crystal, space group, theory, result
Y5Sn3, P63/mcm, r²SCAN, electron count per formula unit in the interstitial region 0.04
MgTi2VO6, R3, r2SCAN + spin-orbit coupling, orbital moment of V for c-axis magnetisation -0.028 μ_B; orbital moment per V atom (M ∥ a) -0.026 μ_B
Cs2UOBr5, I4mm, r2SCAN+U, nearest-neighbour bond length d(U–O) 1.80 Å; nearest-neighbour bond length d(U–Br) 2.74 Å; nearest-neighbour bond length d(Cs–Br) 3.87 Å
Na2CdUBr8, P2/m, r2SCAN+U, mean atomic volume 32.5 Å3/atom